Calculated properties

ZrAsH (101̄1) (P6̄m2) by r²SCAN -> surface energy 1.52 J/m²